Within detailed balance with unit sticking on rev-vdW-DF2, HN(CH3)2 adsorbed on Si-terminated C54-TiSi2(111) (remark: this method missed its lab check on binding energies) is found to have a log10 k_des (s⁻¹) at 200 °C of 7.3, a log10 k_des (s⁻¹) at 300 °C of 8.9 and a log10 k_des (s⁻¹) at 400 °C of 9.9. Within detailed balance with unit sticking on r2SCAN+rVV10//rev-vdW-DF2, CH₂CCH₂ adsorbate on NiSi₂(111), Si-terminated (remark: the same calculation in rev-vdW-DF2 missed its lab check on binding energies) is found to have a log10 k_des (s⁻¹) at 200 °C of -5.7, a log10 k_des (s⁻¹) at 300 °C of -1.5 and a log10 k_des (s⁻¹) at 400 °C of 1.4. CH2CO adsorbed on Ru(0001) was studied in detailed balance with unit sticking on rev-vdW-DF2 (remark: this method missed its lab check on binding energies), where its log10 k_des (s⁻¹) at 200 °C equals -3.8, its log10 k_des (s⁻¹) at 300 °C equals -0.1 and its log10 k_des (s⁻¹) at 400 °C equals 2.5. Within detailed balance with unit sticking on optB88-vdW//rev-vdW-DF2, ScCp2Cl adsorbed on Al/Sc-terminated Al3Sc(111) (remark: the same calculation in rev-vdW-DF2 missed its lab check on binding energies) is found to have a log10 k_des (s⁻¹) at 200 °C of 2.2, a log10 k_des (s⁻¹) at 300 °C of 4.9 and a log10 k_des (s⁻¹) at 400 °C of 6.7.